Simulation summary

LDA predicts that KSrRhH6 (No. 216) has a calculated band-gap energy of 2.85 eV.
LDA predicts that Ba2ZnWO6 (Fm-3m) has a calculated band-gap energy of 2.95 eV.
LDA predicts that CsInI2 (No. 166) has a calculated band-gap energy of 2.14 eV.
HSE06 predicts that CaCu4Zn2 (No. 139) has a calculated band-gap energy of 0.00 eV.
HSE06+D3(BJ) gives trigonal Se (-3% isotropic strain within the (0001) plane) a calculated band-gap energy of 1.33 eV. Experiment gives unstrained Se (grey (trigonal), P3121) a band gap of 1.8 eV.
HSE06 gives MgLu2SiO6 (I4/m) a calculated band-gap energy of 5.66 eV.
HSE06 predicts that AgCu2PS4 (No. 31) ([010] axis strained by +2.4%, remaining dimensions unchanged) has a calculated band-gap energy of 2.39 eV.
GLLB-SC gives ordered Si0.5Ge0.5 (No. 187) a calculated band-gap energy of 0.64 eV. Experimentally, Si0.5Ge0.5 (alloy, amorphous) has an optical gap of 1.45 eV (film, hydrogenated a-Si,Ge:H, about 50 at.% Ge, glow discharge, Tauc plot).